Computed values

| Compound | Symmetry | System | Method | Remark | Energy of formation [eV] |
|---|---|---|---|---|---|
| CdBe$_{4}$S$_{3}$Se$_{2}$ | R3m | neutral O at an interstitial site, 40-atom cell, from the pure elements | PBEsol+D3(BJ) | doubtful: it includes the strain energy of another functional's geometry | -0.42 |
| 4H-Ag | P6$_{3}$/mmc | neutral lattice vacancy (site 1 of 2), 36-atom cell, from the pure elements | MEAM (force field) | - | 0.95 |
| AlN | - | neutral N vacancy in a sheet, 32-atom cell, N-rich | PET-OMat-S (machine-learned potential) | - | 3.94 |
| Mn$_{2}$SSe | R$\bar{3}$m | neutral Se vacancy, 28-atom cell, from the pure elements | DFT-LDA | doubtful: it includes the strain energy of another functional's geometry | 3.57 |
| NaAgTe | P4/nmm | neutral Na vacancy, 24-atom cell, from the pure elements | PBE+D3(BJ) | doubtful: it includes the strain energy of another functional's geometry | 2.12 |
| GaAlSb$_{2}$ | R3m | neutral Sb vacancy (next to 3 Al and 1 Ga), 28-atom cell, from the pure elements | optB88-vdW | doubtful: it includes the strain energy of another functional's geometry | 2.51 |
| NaLi$_{3}$S$_{2}$ | Fd$\bar{3}$m | neutral F at an interstitial site, 24-atom cell, from the pure elements | SevenNet-0 (machine-learned potential) | - | -2.40 |
| Ti$_{8}$Si$_{5}$Ge$_{3}$ | P2/m | neutral Si vacancy (site 4 of 4), 32-atom cell, from the pure elements | DFT (PBEsol) | - | 2.35 |
| Ba$_{2}$ZrSnO$_{6}$ | P4/mmm | neutral Cu at an interstitial site, 30-atom cell, from the pure elements | DFT (PBE) | doubtful: it includes the strain energy of another functional's geometry | 5.35 |
| Al2Ga2PAs3 | Pm | neutral Al vacancy (next to 4 As), 32-atom cell, from the pure elements | DFT-LDA | doubtful: it includes the strain energy of another functional's geometry | 4.16 |
| BaPbZr2O6 | Amm2 | neutral Ba interstitial, 30-atom cell, from the pure elements | MACE-MPA-0 (machine-learned potential) | - | 0.45 |
| Y$_{2}$ScInN$_{4}$ | R3m | neutral Sc-on-In antisite defect, 32-atom cell, from the pure elements | DFT (PBEsol) | - | -4.09 |
| InGa$_{2}$AlO$_{6}$ | R3 | neutral Ga-on-In antisite defect, 40-atom cell, from the pure elements | r2SCAN meta-GGA | - | -0.59 |
| Ti2CoNiSi2 | Pmn21 | neutral Ni-on-Ti antisite (site 2 of 2), 24-atom cell, from the pure elements | r2SCAN meta-GGA | doubtful: it includes the strain energy of another functional's geometry | 2.05 |
| CoNiCu | I4mm | neutral Ni-on-Co antisite defect, 27-atom cell, from the pure elements | SCAN | doubtful: it includes the strain energy of another functional's geometry | 0.00 |
| TiNb2MoN4 | P-6m2 | neutral N vacancy (next to 3 Mo and 3 Nb), 32-atom cell, from the pure elements | SevenNet-0 (machine-learned potential) | - | 2.15 |
| Mg$_{3}$Zn$_{5}$O$_{8}$ | Amm2 | neutral Zn vacancy (site 3 of 3), 32-atom cell, from the pure elements | MACE-MPA-0 (machine-learned potential) | - | 4.47 |
| SrHfCu$_{2}$Sb$_{4}$ | P4mm | neutral O at an interstitial site, 32-atom cell, from the pure elements | DFT (PBE) | - | -1.88 |
| SrCaTi$_{2}$O$_{6}$ | I$\bar{4}$2m | neutral Ti-on-Ca antisite defect, 40-atom cell, from the pure elements | DFT (PBEsol) | - | 2.98 |
| Hf$_{3}$Si$_{3}$N$_{8}$ | R3 | neutral Si vacancy, 28-atom cell, from the pure elements | MACE-MPA-0 (machine-learned potential) | - | 5.90 |
| CoNi$_{2}$Si$_{6}$ | P$\bar{3}$m1 | neutral Si-on-Ni antisite defect, 36-atom cell, from the pure elements | DFT (PBEsol) | doubtful | 3.22 |
| rhombohedral LaOF | R-3m | neutral F vacancy, 24-atom cell, from the pure elements | r2SCAN meta-GGA | - | 6.67 |
| PdTaNbS$_{6}$ | Cm | neutral Nb self-interstitial, 27-atom cell, from the pure elements | rev-vdW-DF2 | doubtful: it includes the strain energy of another functional's geometry | -0.52 |
| In2GaAlP4 | P3m1 | neutral P vacancy (next to 3 Al and 1 In), 32-atom cell, from the pure elements | PET-OMat-S (machine-learned potential) | - | 3.35 |